When Ti5Te4 (space group I4/m) is calculated with r2SCAN meta-GGA, the largest atom-resolved magnetic moment is 1.19 μB, the saturation magnetization is 0.00 T, the absolute spin polarisation at the Fermi level is 0.00 % and the energetic preference for ferromagnetism over the lowest-lying alternative ordering is -52 meV per magnetic atom.